DFT results

## wurtzite GaN (P63mc), interstitial Ta, net spin 1 μB at charge +4 and 0 μB at charge +3, in a metastable form at charge +3
DD-r2SCAN results
remark: the same atoms are lower as another defect; an unsure charge correction
generalized coordinate change ΔQ, charge states +4/+3: 7.55 amu^½ Å
max. atomic displacement, +4/+3: 0.40 Å

## m-hafnia, W in an interstitial position (W_i), spin-polarized, total moment 0 μB at charge state +2 and 1 μB at charge state +1
DFT-HSE06 results
generalized coordinate change ΔQ, charge states +2/+1: 6.49 amu^½ Å
max. atomic displacement, +2/+1: 0.37 Å

## HZO (Pc), vacancy–Si defect pair (VO–SiHf), on the O sublattice with 2 Hf and 1 Zr neighbours, average bond length 2.11 Å, total magnetization 1 μB for q = +1 and 0 μB for q = 0, in a metastable structure at q = +1
DFT-r2SCAN results
remark: it has rearranged away from the named sites; one charge is never the lowest (negative U)
generalized coordinate change ΔQ, charge states +1/0: 3.29 amu^½ Å
max. atomic displacement, +1/0: 0.31 Å

## 4H-silicon carbide, N–S defect pair (N_i–S_C), C(h) site, total magnetization 1 μ_B (q = 0) and 0 μ_B (q = -1), metastable structure at q = 0
DFT-r2SCAN results
remark: one charge is never the lowest (negative U)
generalized coordinate change ΔQ, charge states 0/-1: 1.09 amu^½ Å
max. atomic displacement, 0/-1: 0.09 Å

## h-BN (P63/mmc), vacancy of B, net spin 1 μB at charge -2 and 0 μB at charge -3, in a metastable form at charge -2
HISS results
remark: an unsure charge correction
generalized coordinate change ΔQ, charge states -2/-3: 4.72 amu^½ Å
max. atomic displacement, -2/-3: 0.84 Å

## copper(I) oxide (Pn-3m), O-site N (NO), spin-polarized, total moment 1 μB at charge state 0 and 0 μB at charge state -1
DD-r2SCAN results
generalized coordinate change ΔQ, charge states 0/-1: 2.39 amu^½ Å
max. atomic displacement, 0/-1: 0.09 Å

## MgO (Fm-3m), N on O's site, net spin 1 μB at charge +4 and 0 μB at charge +3
HISS results
remark: it has rearranged away from the named sites; an unsure charge correction
generalized coordinate change ΔQ, charge states +4/+3: 1.54 amu^½ Å
max. atomic displacement, +4/+3: 0.17 Å

## wurtzite AlN (P63mc), interstitial Al, net spin 0 μB at charge +3 and 1 μB at charge +2, in a metastable form at charge +2
DFT-HSE06 results
remark: one charge is never the lowest (negative U)
generalized coordinate change ΔQ, charge states +3/+2: 5.24 amu^½ Å
max. atomic displacement, +3/+2: 0.63 Å

## S on O's site near the interface of amorphous HfO2 on monolayer MoS2, 0.9 Å into the amorphous HfO2 from interface 2, at a site bonded to 3 Hf
HSE06+D3(BJ) results
remark: one site in one model; a nearby site is lower; a lower state of another sort isn't counted; includes a wider rearrangement of the stack; not converged with the cell's size; an unsure charge correction; this method missed its lab check; includes rebonding
offset ΔQ of the potential energy minima in the configuration coordinate diagram, +6/+2: 37.5 amu^½ Å

## interstitial hydrogen close to the interface of o-HfO2(100) with amorphous SiO2, host a-SiO2, depth from interface 2: 2.8 Å, bonded neighbors: 1 O at q = +1, 1 Hf and 1 Si at q = -1
DFT-HSE06 results
remark: one site in one model; a metastable level; its depth differs with its charge; this method missed its lab check; includes rebonding
offset ΔQ of the potential energy minima in the configuration coordinate diagram, 0/-1: 5.3 amu^½ Å

## monoclinic gallium(III) oxide, vacancy–C defect pair (VO–CO), 4-fold Ga-coordinated O site (mean distance 2.01 Å) and 3-fold Ga-coordinated O site (mean distance 1.87 Å), total magnetic moment 0 μB for q = +2 and 1 μB for q = +1, metastable configuration for q = +1
DFT-r2SCAN results
remark: one charge is never the lowest (negative U)
generalized coordinate change ΔQ, charge states +2/+1: 9.57 amu^½ Å
max. atomic displacement, +2/+1: 1.08 Å

## beta-silicon nitride (P63/m), Si–Al defect pair (SiN–AlSi), on N bonded to 3 Si at 1.74 Å on average, magnetization 0 μB per cell at charge 0 and 1 μB per cell at charge -1, not the lowest-energy form at charge 0
HISS results
remark: one charge is never the lowest (negative U); the pair isn't bound at some charges
generalized coordinate change ΔQ, charge states 0/-1: 4.70 amu^½ Å
max. atomic displacement, 0/-1: 0.74 Å

## cubic yttria, Y-site Ni (NiY), on Y bonded to 6 O at 2.28 Å on average, magnetization 1 μB per cell at charge -2 and 0 μB per cell at charge -3, not the lowest-energy form at charge -2
DFT-HSE06 results
remark: it has rearranged away from the named sites
generalized coordinate change ΔQ, charge states -2/-3: 3.81 amu^½ Å
max. atomic displacement, -2/-3: 0.44 Å

## indium(III) phosphide, In-site Mn (MnIn), spin-polarized, total moment 4 μB at charge state 0 and 5 μB at charge state -1
DFT-r2SCAN results
remark: depends on the cell's size
generalized coordinate change ΔQ, charge states 0/-1: 1.38 amu^½ Å
max. atomic displacement, 0/-1: 0.05 Å

## diamond cubic Si (Fd-3m), C on Si's site next to interstitial F, net spin 0 μB at charge +1 and 1 μB at charge 0
DD-r2SCAN results
remark: one charge is never the lowest (negative U)
generalized coordinate change ΔQ, charge states +1/0: 1.42 amu^½ Å
max. atomic displacement, +1/0: 0.19 Å

## an O vacancy near the interface of Al2O3 on In-terminated InP(001), 3.3 Å into the amorphous Al2O3 from interface 2, the lower cation-terminated (001) face of InP against Al2O3, at a site bonded to 3 Al
DFT-HSE06 results
remark: one site in one model; one charge is only metastable; a nearby site is lower; a lower state of another sort isn't counted; includes a wider rearrangement of the stack; a lower structure may be missing; this method missed its lab check; includes rebonding
offset ΔQ of the potential energy minima in the configuration coordinate diagram, +2/0: 17.7 amu^½ Å

## interstitial H near the interface of pseudomorphic In0.5Ga0.5As on InP(001), 8.9 Å into the In0.5Ga0.5As from interface 1, bonded to 1 As at charge +1, bonded to 1 Ga at charge -1
DFT-HSE06 results
remark: one site in one model; one charge is only metastable; this method missed its lab check; includes rebonding
offset ΔQ of the potential energy minima in the configuration coordinate diagram, +1/-1: 11.8 amu^½ Å

## substitutional In on an Hf site near the amorphous HfO2/amorphous InGaZn4O7 interface, 1.1 Å from interface 2 in a-HfO2, coordinated by 6 O
DFT-HSE06 results
remark: one site in one model; a metastable level; involves a charge at which the stack's own anions bond to each other; this method missed its lab check; includes rebonding
offset ΔQ of the potential energy minima in the configuration coordinate diagram, +1/0: 5.6 amu^½ Å

## baddeleyite (zirconium dioxide), Zr-site Ga (GaZr), spin-polarized, total moment 3 μB at charge state +2 and 2 μB at charge state +1
HISS results
remark: the same atoms are lower as another defect
generalized coordinate change ΔQ, charge states +2/+1: 2.61 amu^½ Å
max. atomic displacement, +2/+1: 0.14 Å

## near-interfacial H_i defect in an a-Y2O3/a-SiO2 stack, site in a-SiO2 at 3.9 Å from interface no. 1, bound to 1 O in the +1 state and to 1 Si in the -1 state
DFT-HSE06 results
remark: one site in one model; a metastable level; this method missed its lab check; includes rebonding
offset ΔQ of the potential energy minima in the configuration coordinate diagram, +1/0: 4.9 amu^½ Å

## hexagonal lanthana (P-3m1), La-site Ge (GeLa), spin-polarized, total moment 0 μB at charge state -1 and 1 μB at charge state -2
DD-r2SCAN results
remark: one charge is never the lowest (negative U)
generalized coordinate change ΔQ, charge states -1/-2: 7.78 amu^½ Å
max. atomic displacement, -1/-2: 0.89 Å

## α-quartz silicon dioxide, P–C defect pair (PSi–CO), spin-polarized, total moment 0 μB at charge state +3 and 1 μB at charge state +2
DFT-HSE06 results
remark: one charge is never the lowest (negative U); the pair isn't bound at some charges; an unsure charge correction
generalized coordinate change ΔQ, charge states +3/+2: 9.09 amu^½ Å
max. atomic displacement, +3/+2: 0.81 Å

## disilicon dinitride oxide (Cmc21), Si-site Cr (CrSi), spin-polarized, total moment 3 μB at charge state -1 and 4 μB at charge state -2
HISS results
generalized coordinate change ΔQ, charge states -1/-2: 1.66 amu^½ Å
max. atomic displacement, -1/-2: 0.18 Å

## H interstitial near the HfO2–Si(001) interface, 0.6 Å on the a-HfO2 side of interface 2, the lower (001) face of Si, +1 state bonded to 1 O, -1 state bonded to 1 Si
DFT-HSE06 results
remark: one site in one model; this method missed its lab check; includes rebonding
offset ΔQ of the potential energy minima in the configuration coordinate diagram, +1/-1: 8.7 amu^½ Å

## rhombohedral perovskite LAO, Al-site Mg (MgAl), spin-polarized, total moment 3 μB at charge state +2 and 2 μB at charge state +1
DFT-HSE06 results
generalized coordinate change ΔQ, charge states +2/+1: 2.74 amu^½ Å
max. atomic displacement, +2/+1: 0.17 Å

## zinc-blende ZnS (F-43m), Zn-site Sc (ScZn), spin-polarized, total moment 0 μB at charge state +1 and 1 μB at charge state 0
DFT-HSE06 results
generalized coordinate change ΔQ, charge states +1/0: 1.61 amu^½ Å
max. atomic displacement, +1/0: 0.08 Å

## carbon (Fd-3m), Mg–Ge defect pair (MgC–GeC), spin-polarized, total moment 0 μB at charge state 0 and 1 μB at charge state -1
HISS results
remark: it has rearranged away from the named sites
generalized coordinate change ΔQ, charge states 0/-1: 2.15 amu^½ Å
max. atomic displacement, 0/-1: 0.38 Å

## a Si vacancy near the interface of SiO2 on Si(001) (model 3), 2.1 Å into the Si from interface 1, at a site bonded to 4 Si
DFT-HSE06 results
remark: one site in one model; one charge is only metastable; the defect moves or rebonds away from this site; includes a wider rearrangement of the stack; its rebonding leaves an atom further out short of a bond; this method missed its lab check
offset ΔQ of the potential energy minima in the configuration coordinate diagram, +2/+1: 3.1 amu^½ Å

## gallium(III) arsenide, vacancy–Te defect pair (VAs–TeAs), spin-polarized, total moment 1 μB at charge state +1 and 0 μB at charge state 0
DFT-r2SCAN results
remark: one charge is never the lowest (negative U)
generalized coordinate change ΔQ, charge states +1/0: 11.03 amu^½ Å
max. atomic displacement, +1/0: 0.89 Å

## ZrSiO4 (I41/amd), vacancy of Si, net spin 1 μB at charge -1 and 0 μB at charge -2, in a metastable form at charge -2
DFT-HSE06 results
remark: one charge is never the lowest (negative U)
generalized coordinate change ΔQ, charge states -1/-2: 6.16 amu^½ Å
max. atomic displacement, -1/-2: 0.73 Å

## α-aluminum oxide, O-site C (CO), total spin moment of 1 μB in the +5 charge state and 0 μB in the +4 charge state, with a metastable structure in the +4 charge state
DFT-r2SCAN results
remark: it has rearranged away from the named sites; one charge is never the lowest (negative U); the same atoms are lower as another defect; an unsure charge correction; one charge would lose its carrier to a band
generalized coordinate change ΔQ, charge states +5/+4: 2.23 amu^½ Å
max. atomic displacement, +5/+4: 0.25 Å

## germanium, P–C defect pair (PGe–CGe), spin-polarized, total moment 1 μB at charge state 0 and 0 μB at charge state -1
DD-r2SCAN results
remark: the pair isn't bound at some charges
generalized coordinate change ΔQ, charge states 0/-1: 1.42 amu^½ Å
max. atomic displacement, 0/-1: 0.15 Å